We ran DD-PBE0 on HSE06 geometries on the v_Al–S_N complex in w-aluminum nitride (charge +1, spin 3/2, about Cs symmetry, nucleus: Al with 4 N at 1.87 to 1.88 Å, 1.88 Å from the atom with the most spin, mean of 2 alike) (remark: the ground state is unsure; the isotropic part lacks core polarization) and found that its isotropic ²⁷Al hyperfine coupling a is -9.02 MHz and its axial ²⁷Al hyperfine coupling b (A∥ = a + 2b) is 0.45 MHz.